Crystal  Symmetry  Case  Theory  Calculated energy gap [eV]
SSb  Cm  -  r²SCAN+D3(BJ)  0.00
Zr2RuGa3  P63/mmc  -  DFT-PBEsol  0.00
BZr₂  R3m  (112̄0) surface, thickness t = 9.5 Å  hybrid DFT (HSE06)  0.00
MgNi₂Si₂  I4/mmm  -  hybrid DFT (HSE06)  0.00